First-principles data

We ran HSE06 on r2SCAN geometries on an O atom (bonded to 3 In at 2.10 to 2.14 Å) in InGaZnO₄ quenched into the amorphous state at 3 K ps⁻¹ (quenched structure 4, no defects) (remark: such values missed their lab check; a learned potential made the glass) and found that its C_Q(¹⁷O) is 4.46 MHz.